Calculations on an O atom (of a hydroxyl; neighbours Zn at 2.09 Å (which has 4 O), Ga at 2.11 Å (5 O), In at 2.15 Å (5 O); H at 0.993 Å; 0.99 Å from the defect) at interstitial H (charge +1; as a hydroxyl; nearest metals Zn at 2.5 Å, In at 2.6 Å, Zn at 2.6 Å, Ga at 2.7 Å and Zn at 2.9 Å) in reduced-density amorphous InGaZnO4 (ρ = 5.53 g cm⁻³) (1 eV smearing, energy calibration from the experimental ZnO peak position) with r2SCAN with half a core hole (remark: not checked against measurements; a learned potential made the glass; the structure isn't a minimum in HSE06; includes a lasting rearrangement of the glass) yield an absolute height of the 1st of 3 peaks in the oxygen K-edge absorption spectrum of 0.72 Mb, an absolute height of the 2nd of 3 peaks in the oxygen K-edge absorption spectrum of 1.36 Mb and a σ_abs at the 3rd of 3 O K-edge peaks of 0.88 Mb.